HfFe2P2 (P-3m1); DFT (r2SCAN); field gradient Vzz (Hf): -4.01 ×10²¹ V/m²; field gradient's asymmetry (Hf): 0.48; quadrupole coupling size (Hf): 327 MHz; highest NQR line (Hf): 68.4 MHz; field gradient Vzz (Fe): 0.95 ×10²¹ V/m²; field gradient's asymmetry (Fe): 0.34
LaMgSiH (P4/nmm); DFT (r2SCAN); field gradient Vzz (La): 7.62 ×10²¹ V/m²; field gradient's asymmetry (La): 0.00; quadrupole coupling size (La): 37.9 MHz; highest NQR line (La): 8.13 MHz; field gradient Vzz (Mg): -0.35 ×10²¹ V/m²; field gradient's asymmetry (Mg): 0.00
ZrCoSn (P-62m); DFT (r2SCAN); field gradient Vzz (Zr): 3.37 ×10²¹ V/m²; field gradient's asymmetry (Zr): 0.69; quadrupole coupling size (Zr): 14.3 MHz; highest NQR line (Zr): 3.99 MHz; field gradient Vzz (Sn): -4.45 ×10²¹ V/m²; field gradient's asymmetry (Sn): 0.10
La2RhZn (P2/m); DFT (r2SCAN); field gradient Vzz (La): 5.85 ×10²¹ V/m²; field gradient's asymmetry (La): 0.53; quadrupole coupling size (La): 29.1 MHz; highest NQR line (La): 6.06 MHz; field gradient Vzz (Rh): -15.7 ×10²¹ V/m²; field gradient's asymmetry (Rh): 0.17
ZrAl3-type Pd3Tl (I4/mmm); DFT (r2SCAN); field gradient Vzz (Tl): -1.18 ×10²¹ V/m²; field gradient's asymmetry (Tl): 0.00
Pd3Cu3B (Fd-3m); DFT (r2SCAN); field gradient Vzz (Pd): -2.15 ×10²¹ V/m²; field gradient's asymmetry (Pd): 0.44; quadrupole coupling size (Pd): 34.3 MHz; highest NQR line (Pd): 9.94 MHz; field gradient Vzz (B): 0.12 ×10²¹ V/m²; field gradient's asymmetry (B): 0.00
Re3Fe2 (P4132); DFT (r2SCAN); field gradient Vzz (Re): 19.3 ×10²¹ V/m²; field gradient's asymmetry (Re): 0.36; quadrupole coupling size (Re): 903 MHz; highest NQR line (Re): 264 MHz; field gradient Vzz (Fe): 1.10 ×10²¹ V/m²; field gradient's asymmetry (Fe): 0.00
ordered Sc3In0.5Ga0.5 (P4/mmm); DFT (r2SCAN); field gradient Vzz (In): 0.60 ×10²¹ V/m²; field gradient's asymmetry (In): 0.00; quadrupole coupling size (In): 11.2 MHz; highest NQR line (In): 1.87 MHz; field gradient Vzz (Ga): -0.48 ×10²¹ V/m²; field gradient's asymmetry (Ga): 0.00
BiPt3O8 (P63mc); DFT (r2SCAN); field gradient Vzz (Bi): -16.6 ×10²¹ V/m²; field gradient's asymmetry (Bi): 0.00; quadrupole coupling size (Bi): 170 MHz; highest NQR line (Bi): 28.3 MHz
Sc2Zr4Ga3N3 (C2/c); DFT (r2SCAN); field gradient Vzz (Sc): 1.02 ×10²¹ V/m²; field gradient's asymmetry (Sc): 0.06; quadrupole coupling size (Sc): 5.41 MHz; highest NQR line (Sc): 1.16 MHz
DyAsSe (Pnma); DFT (r2SCAN); field gradient Vzz (As): -32.0 ×10²¹ V/m²; field gradient's asymmetry (As): 0.20; quadrupole coupling size (As): 240 MHz; highest NQR line (As): 121 MHz; field gradient Vzz (Se): -4.04 ×10²¹ V/m²; field gradient's asymmetry (Se): 0.32
LaMoN3 (Ama2); DFT (r2SCAN); field gradient Vzz (La): 21.8 ×10²¹ V/m²; field gradient's asymmetry (La): 0.35; quadrupole coupling size (La): 109 MHz; highest NQR line (La): 23.0 MHz; field gradient Vzz (Mo): -8.12 ×10²¹ V/m²; field gradient's asymmetry (Mo): 0.54
LaInBi2 (P4/mmm); r²SCAN+rVV10; field gradient Vzz (La): -3.94 ×10²¹ V/m²; field gradient's asymmetry (La): 0.00; quadrupole coupling size (La): 19.6 MHz; highest NQR line (La): 4.21 MHz; field gradient Vzz (In): 6.85 ×10²¹ V/m²; field gradient's asymmetry (In): 0.00
Na3Al(SO4)3 (R-3); DFT (r2SCAN); field gradient Vzz (Na): 0.79 ×10²¹ V/m²; field gradient's asymmetry (Na): 0.27; quadrupole coupling size (Na): 1.99 MHz; highest NQR line (Na): 1.01 MHz; field gradient Vzz (S): 3.16 ×10²¹ V/m²; field gradient's asymmetry (S): 0.98
C16H14N4O3S (P-1); r²SCAN+rVV10; field gradient Vzz (S): -23.9 ×10²¹ V/m²; field gradient's asymmetry (S): 0.74; quadrupole coupling size (S): 40.2 MHz; highest NQR line (S): 21.8 MHz
RbBiCrCl6 (C2); r²SCAN+U+rVV10; field gradient Vzz (Rb): -1.33 ×10²¹ V/m²; field gradient's asymmetry (Rb): 0.24; quadrupole coupling size (Rb): 4.31 MHz; highest NQR line (Rb): 2.17 MHz; field gradient Vzz (Bi): 10.9 ×10²¹ V/m²; field gradient's asymmetry (Bi): 0.38
Ra2HgO2Br2 (C2/m); r²SCAN+rVV10; field gradient Vzz (Ra): 21.4 ×10²¹ V/m²; field gradient's asymmetry (Ra): 0.35; field gradient Vzz (O): 13.0 ×10²¹ V/m²; field gradient's asymmetry (O): 0.00; quadrupole coupling size (O): 8.06 MHz; highest NQR line (O): 2.42 MHz
Sr3Pd2Ga3 (Cmcm); DFT (r2SCAN); field gradient Vzz (Pd): -6.65 ×10²¹ V/m²; field gradient's asymmetry (Pd): 0.60; quadrupole coupling size (Pd): 106 MHz; highest NQR line (Pd): 30.0 MHz
Sr2Cu3Ga4Ge (P-4m2); DFT (r2SCAN); field gradient Vzz (Sr): -2.78 ×10²¹ V/m²; field gradient's asymmetry (Sr): 0.93; quadrupole coupling size (Sr): 20.5 MHz; highest NQR line (Sr): 3.16 MHz; field gradient Vzz (Ge): -7.22 ×10²¹ V/m²; field gradient's asymmetry (Ge): 0.00
CaV2O6 (Pmn21); DFT (r2SCAN); field gradient Vzz (Ca): -3.77 ×10²¹ V/m²; field gradient's asymmetry (Ca): 0.41; quadrupole coupling size (Ca): 3.72 MHz; highest NQR line (Ca): 0.783 MHz; field gradient Vzz (V): 5.73 ×10²¹ V/m²; field gradient's asymmetry (V): 0.04
LaRuZn2 (Pnma); DFT (r2SCAN); field gradient Vzz (La): 5.78 ×10²¹ V/m²; field gradient's asymmetry (La): 0.99; quadrupole coupling size (La): 28.8 MHz; highest NQR line (La): 5.51 MHz; field gradient Vzz (Ru): 17.1 ×10²¹ V/m²; field gradient's asymmetry (Ru): 0.26
Na3Tl3MgI8 (R-3m); r²SCAN+rVV10; field gradient Vzz (Na): 0.162 ×10²¹ V/m²; field gradient's asymmetry (Na): 0.41; quadrupole coupling size (Na): 0.408 MHz; highest NQR line (Na): 0.210 MHz; field gradient Vzz (Tl): -5.54 ×10²¹ V/m²; field gradient's asymmetry (Tl): 0.60
Ag2As3Se6 (C2/m); DFT (r2SCAN); field gradient Vzz (Ag): 1.22 ×10²¹ V/m²; field gradient's asymmetry (Ag): 0.86
TaSe2S (Cmcm); r²SCAN+rVV10; field gradient Vzz (S): -4.19 ×10²¹ V/m²; field gradient's asymmetry (S): 0.06; quadrupole coupling size (S): 7.03 MHz; highest NQR line (S): 3.52 MHz